Calculated properties

ordered Tl2Ge0.5Sn0.5F6 (P-3m1) | LDA | electron effective mass 0.62 mₑ